Calculated properties

Task: estimate the ωB97M-V/SMD//B3LYP-D4 result for the second intermediate in the aqueous cleavage of the Si-O bond of Si(OH)2F-OSiH3 (a cluster model of SiO2) by water (helped by H3PO4) (3 further explicit waters, etchant at 1 mol/L, associative path; at this point: adduct).
Answer: bond order (Wiberg) of the Si–O linkage to the departing fragment 0.52, IAO net charge q(Si) of the central atom 1.91 e and IAO-derived partial atomic charge on the O being displaced -1.00 e

Q: What does ωB97M-V/SMD//B3LYP-D4 give for the second intermediate in the aqueous cleavage of the Si-O bond of Si(OH)2F-OSi(OH)3 (a cluster model of SiO2) by water (helped by NH4⁺) (3 further explicit waters, etchant at 1 mol/L, associative path; at this point: adduct)?
A: The bond order (Wiberg) of the Si–O linkage to the departing fragment is 0.54, the IAO net charge q(Si) of the central atom is 1.91 e and the IAO-derived partial atomic charge on the O being displaced is -1.04 e.

Q: What does ωB97M-V/SMD//B3LYP-D4 give for the second transition state in the aqueous cleavage of the Si-O bond of Si(OH)3-OB(OH)2 (a cluster model of borosilicate glass) by HF2⁻ (3 further explicit waters, etchant at 1 mol/L, associative path; at this point: H transfer)?
A: The bond order (Wiberg) of the Si–O linkage to the departing fragment is 0.40, the IAO net charge q(Si) of the central atom is 1.93 e and the IAO-derived partial atomic charge on the O being displaced is -0.77 e.

Q: What does ωB97M-V/SMD//B3LYP-D4 give for the second transition state in the aqueous cleavage of the Si-O bond of Si(OH)3-OCH3 (a cluster model of deposited SiO2) by HF (3 further explicit waters, etchant at 1 mol/L, associative path; at this point: 2 H transfers)?
A: The bond order (Wiberg) of the Si–O linkage to the departing fragment is 0.52, the IAO net charge q(Si) of the central atom is 1.90 e and the IAO-derived partial atomic charge on the O being displaced is -0.72 e.

Task: estimate the ωB97M-V/SMD//B3LYP-D4 result for the third transition state in the aqueous cleavage of the Si-O bond of Si(OH)3-OCH3 (a cluster model of deposited SiO2) by water (3 further explicit waters, in pure water, associative path; at this point: Si-O breaks).
Answer: bond order (Wiberg) of the Si–O linkage to the departing fragment 0.18, IAO net charge q(Si) of the central atom 1.92 e and IAO-derived partial atomic charge on the O being displaced -0.60 e

Q: What does ωB97M-V/SMD//B3LYP-D4 give for the intermediate in the aqueous cleavage of the Si-O bond of Si(OH)3-OPO(OH)2 (a cluster model of phosphosilicate glass) by OH⁻ (3 further explicit waters, etchant at 1 mol/L, associative path; at this point: adduct)?
A: The bond order (Wiberg) of the Si–O linkage to the departing fragment is 0.45, the IAO net charge q(Si) of the central atom is 1.87 e and the IAO-derived partial atomic charge on the O being displaced is -0.99 e.

Task: estimate the ωB97M-V/SMD//B3LYP-D4 result for the first intermediate in the aqueous cleavage of the Si-O bond of Si(OH)3-OH by water (3 further explicit waters, in pure water, associative path; at this point: adduct).
Answer: bond order (Wiberg) of the Si–O linkage to the departing fragment 0.63, IAO net charge q(Si) of the central atom 1.89 e and IAO-derived partial atomic charge on the O being displaced -0.95 e

Q: What does ωB97M-V/SMD//B3LYP-D4 give for the first transition state in the aqueous cleavage of the Si-O bond of Si(CH=CH2)(OH)2-OSiH3 (a cluster model of a low-k film or a silane's monolayer) by H3PO4 (3 further explicit waters, etchant at 1 mol/L, associative path; at this point: Si-O forms)?
A: The bond order (Wiberg) of the Si–O linkage to the departing fragment is 0.62, the IAO net charge q(Si) of the central atom is 1.77 e, the IAO-derived partial atomic charge on the O being displaced is -1.03 e and the Si-O Wiberg bond order (forming bond) is 0.29.

Task: estimate the ωB97M-V/SMD//B3LYP-D4 result for the second transition state in the aqueous cleavage of the Si-O bond of Si(OH)3-OB(OH)3⁻ (a cluster model of borosilicate glass) by H3PO4 (3 further explicit waters, etchant at 1 mol/L, associative path; at this point: H transfer).
Answer: bond order (Wiberg) of the Si–O linkage to the departing fragment 0.57, IAO net charge q(Si) of the central atom 1.87 e and IAO-derived partial atomic charge on the O being displaced -0.78 e

Q: What does ωB97M-V/SMD//B3LYP-D4 give for the second transition state in the aqueous cleavage of the Si-O bond of Si(CH3)(OH)2-OSi(OH)3 (a cluster model of a low-k organosilicate) by OH⁻ (3 further explicit waters, etchant at 1 mol/L, associative path; at this point: Si-O breaks)?
A: The bond order (Wiberg) of the Si–O linkage to the departing fragment is 0.23, the IAO net charge q(Si) of the central atom is 1.79 e and the IAO-derived partial atomic charge on the O being displaced is -1.03 e.

Task: estimate the ωB97M-V/SMD//B3LYP-D4 result for the third transition state in the aqueous cleavage of the Si-O bond of SiF2-O in the ring SiF2O(SiH2O)3 (a cluster model of SiO2) by acid hydrolysis with H3O⁺ (3 further explicit waters, etchant at 1 mol/L, associative path; at this point: H transfer).
Answer: bond order (Wiberg) of the Si–O linkage to the departing fragment 0.45, IAO net charge q(Si) of the central atom 1.98 e and IAO-derived partial atomic charge on the O being displaced -0.91 e

Task: estimate the ωB97M-V/SMD//B3LYP-D4 result for the second intermediate in the aqueous cleavage of the Si-O bond of SiF3-OSi(OH)3 (a cluster model of SiO2) by HF with H3PO4 (3 further explicit waters, etchant at 1 mol/L, its parts already together, associative path; at this point: adduct).
Answer: bond order (Wiberg) of the Si–O linkage to the departing fragment 0.56, IAO net charge q(Si) of the central atom 1.98 e and IAO-derived partial atomic charge on the O being displaced -1.04 e